Computed values

Cs2SeI4 (I4/mmm) (-3% biaxial strain in the (001) plane) was studied in DFT (r2SCAN), where its strain normal to the (001) plane equals 2.430 %.
PbSiGe6 (No. 82) (biaxially strained by +3% in the (001) plane) was studied in DFT (r2SCAN) (remark: without LO-TO splitting), where its highest zone-center phonon equals 342 cm-1.